Calculated properties

Formula & Space group & Case & Functional & Remark & Result \\
\hline
tetragonal Au$_5$YMg$_4$ & P4/mmm & - & SOGGA & - & density of states within about 0.4 eV of the Fermi level 0.386 states/eV per atom \\
tetragonal RhRu$_3$La$_2$Ge$_4$ & P$\bar{4}$m2 & neutral missing germanium atom (next to 1 Ge, 2 Rh and 2 Ru), 30-atom host supercell & HSE06 & - & density of states within about 0.4 eV of the Fermi level 0.396 states/eV per atom \\
Sc2IrAg & P4/mmm & - & r²SCAN+SOC & - & density of states within about 0.4 eV of the Fermi level 0.563 states/eV per atom \\
monoclinic Sn$_6$NiPd$_3$ & P2$_1$/c & neutral tin self-interstitial, 40-atom host supercell & r²SCAN+rVV10 & - & density of states within about 0.4 eV of the Fermi level 0.376 states/eV per atom \\
cubic AlNiPdRh & F$\bar{4}$3m & - & r²SCAN & - & density of states within about 0.4 eV of the Fermi level 0.820 states/eV per atom; spin polarisation near the Fermi level -68.96 %; largest spin moment on one atom 0.845 μB \\
rhombohedral NiRh$_3$Mg$_4$ & R$\bar{3}$m & tin replacing magnesium (next to 3 Ni and 5 Rh), 1 in every 16 substituted & r²SCAN & - & density of states within about 0.4 eV of the Fermi level 0.438 states/eV per atom \\
orthorhombic Cu$_3$AsS$_2$Se$_2$ & Fmm2 & tin replacing arsenic, 1 in every 4 substituted & PBEsol & - & density of states within about 0.4 eV of the Fermi level 0.386 states/eV per atom \\
tetragonal Cu$_5$Mo & P4/mmm & - & r²SCAN & doubtful & density of states within about 0.4 eV of the Fermi level 0.460 states/eV per atom \\
tetragonal Ir$_2$CaGe$_2$ & I4/mmm & neutral argon interstitial, 25-atom host supercell & r²SCAN+SOC & - & density of states within about 0.4 eV of the Fermi level 0.276 states/eV per atom \\
orthorhombic Sc$_4$As$_3$Te & Cmmm & lutetium replacing scandium (next to 5 As and 1 Te), 1 in every 16 substituted & HSE06 & - & density of states within about 0.4 eV of the Fermi level 0.235 states/eV per atom \\
monoclinic Cd$_2$Al$_{10}$Ag$_3$Au$_9$Sr$_6$ & P2 & large pair separation & r²SCAN & - & density of states within about 0.4 eV of the Fermi level 0.440 states/eV per atom \\
hexagonal AlB$_2$ & P6/mmm & fluorine replacing boron, 1 in every 36 substituted & PBEsol & - & density of states within about 0.4 eV of the Fermi level 0.128 states/eV per atom \\